Computed values

compound  system  method  remark  transition level above valence band of amorphous Si3N4 (-1/-2) [eV]
arsenic substituting for a threefold-coordinated silicon atom bonded to three nitrogen atoms close to the interface of SiO2 on Si3N4  2.0 Å into the amorphous Si3N4 from interface 1  HISS  one site in one model; a metastable level in HSE06; the defect moves or rebonds away from this site; the same calculation in HSE06 missed its lab check  3.69